Simulation summary

crystal & symmetry & case & method & result \\
\hline
ordered MgNi$_{2}$As$_{0.5}$P$_{1.5}$ & Amm2 & [100], [001] shear strain component = +5.4% & r²SCAN & mean distance to the nearest neighbour 2.353 Å; shortest distance from As to its first shell of neighbours 2.321 Å; longest distance from As to its first shell of neighbours 2.374 Å \\
ordered Ga$_{0.5}$In$_{0.5}$S & R3m & keeping the ScInS$_{2}$ lattice & GGA-PBEsol & mean distance to the nearest neighbour 2.593 Å; mean distance from the Ga site to its 6 nearest neighbours 2.510 Å \\
Ca1 Mn1 Sn1 & P4/nmm & keeping the CaRhSn lattice & r²SCAN & mean distance to the nearest neighbour 2.874 Å; mean distance from the Mn site to its 4 nearest neighbours 2.743 Å \\
Ga3 I3 Se1 Te2 Zn3 & P31m & keeping the Hg$_{3}$Ga$_{3}$Te$_{2}$SeI$_{3}$ lattice & HSE06+D3 & mean distance to the nearest neighbour 2.556 Å; mean distance from the Zn site to its first shell of neighbours 2.406 Å \\
MnSeF & P3m1 & +2.25% shear strain between [11-20] and [1-100] & r2SCAN+rVV10 & mean distance to the nearest neighbour 2.252 Å; shortest distance from F to its first shell of neighbours 2.131 Å; longest distance from F to its first shell of neighbours 2.195 Å \\
Be1 Cd2 Te3 & P3m1 & keeping the BeZn$_{2}$Te$_{3}$ lattice & r²SCAN & mean distance to the nearest neighbour 2.517 Å; mean distance from the Cd site to its 4 nearest neighbours 2.665 Å \\
Ag1 C1 N1 S1 & Pnnm & biaxially strained by +1.5% in the (001) plane, cell otherwise fixed & HSE & mean distance to the nearest neighbour 1.548 Å; shortest distance from C to its first shell of neighbours 1.158 Å; longest distance from C to its first shell of neighbours 1.158 Å \\
In2 N4 Sc1 Y1 & Pmm2 & [001] axis strained by -3%, remaining dimensions unchanged & r²SCAN & mean distance to the nearest neighbour 2.280 Å; shortest distance from N to its first shell of neighbours 2.260 Å; longest distance from N to its first shell of neighbours 2.377 Å \\
ordered GaTe$_{0.5}$Se$_{0.5}$ & R-3m & [11-20], [1-100] shear strain component = +3% & GGA-PBEsol & mean distance to the nearest neighbour 2.755 Å; shortest distance from Ga to its first shell of neighbours 2.723 Å; longest distance from Ga to its first shell of neighbours 2.888 Å \\
Ag1 Au1 Br2 Cl2 & P-1 & biaxially strained by -4.5% in the (001) plane, cell otherwise fixed & r2SCAN+D3(BJ) & mean distance to the nearest neighbour 2.410 Å; shortest distance from Au to its first shell of neighbours 2.305 Å; longest distance from Au to its first shell of neighbours 2.452 Å \\
Ag2 Pd1 Y3 & P4/mmm & keeping the Sc$_{3}$PdAg$_{2}$ lattice & r²SCAN & mean distance to the nearest neighbour 2.910 Å; mean distance from the Y site to its first shell of neighbours 3.069 Å \\
ordered Si$_{0.5}$Ge$_{0.5}$ & P3m1 & biaxially strained by +4.5% in the (0001) plane, cell otherwise fixed & r²SCAN & mean distance to the nearest neighbour 2.435 Å; shortest distance from Si to its first shell of neighbours 2.425 Å; longest distance from Si to its first shell of neighbours 2.488 Å \\
Al1 Ca2 Si1 & Amm2 & keeping the Ca$_{2}$GaSi lattice & r²SCAN & mean distance to the nearest neighbour 2.822 Å; mean distance from the Al site to its 2 nearest neighbours 2.512 Å \\
Al3 Co2 Cu1 & P4/mmm & keeping the AgCo$_{2}$Al$_{3}$ lattice & r²SCAN & mean distance to the nearest neighbour 2.530 Å; mean distance from the Cu site to its 12 nearest neighbours 2.757 Å \\
Ca1 Ir1 Rh3 Y1 & R3m & [0001], [1-100] shear strain component = +2.4% & r²SCAN & mean distance to the nearest neighbour 2.784 Å; shortest distance from Ir to its first shell of neighbours 2.618 Å; longest distance from Ir to its first shell of neighbours 2.664 Å \\
Zr2CoSi2 & C2/m & -3% uniaxial strain along [100], other dimensions held & r²SCAN & mean distance to the nearest neighbour 2.451 Å; shortest distance from Si to its first shell of neighbours 2.239 Å; longest distance from Si to its first shell of neighbours 2.823 Å \\
HfZrVN3 & P3m1 & on the lattice of HfZrTiN3 & r²SCAN & mean distance to the nearest neighbour 2.199 Å; mean distance from the V site to its 6 nearest neighbours 2.171 Å \\
In1 Na1 Se3 Zr1 & P2$_{1}$/m & keeping the AgInZrSe$_{3}$ lattice & r²SCAN & mean distance to the nearest neighbour 2.700 Å; mean distance from the Na site to its 8 nearest neighbours 2.929 Å \\
Ag2 Cu2 Zn1 & I4/mmm & keeping the Pd$_{2}$Ag$_{2}$Zn lattice & r²SCAN & mean distance to the nearest neighbour 2.660 Å; mean distance from the Cu site to its 13 nearest neighbours 2.787 Å \\
K2NiF4-type calcium orthosilicate & - & biaxially strained by +2% in the (100) plane, cell otherwise fixed & r²SCAN & mean distance to the nearest neighbour 1.972 Å; shortest distance from Si to its first shell of neighbours 1.783 Å; longest distance from Si to its first shell of neighbours 1.823 Å \\
In1 N3 Sc2 & Immm & biaxially strained by +1.6% in the (010) plane, cell otherwise fixed & r²SCAN & mean distance to the nearest neighbour 2.265 Å; shortest distance from N to its first shell of neighbours 2.255 Å; longest distance from N to its first shell of neighbours 2.377 Å \\
InAlBP3 & Cm, monoclinic & on the lattice of InAlBAs3 & r²SCAN & mean distance to the nearest neighbour 2.233 Å \\
O6 Pb2 Sb1 Y1 & C2/m & [001], [010] shear strain component = +1.5% & HSE & mean distance to the nearest neighbour 2.122 Å; shortest distance from O to its first shell of neighbours 1.970 Å; longest distance from O to its first shell of neighbours 2.264 Å \\
Cu6 In1 Rh3 Sn2 & C2/m & [010], [100] shear strain component = +3% & r²SCAN & mean distance to the nearest neighbour 2.689 Å; shortest distance from Rh to its first shell of neighbours 2.686 Å; longest distance from Rh to its first shell of neighbours 2.777 Å \\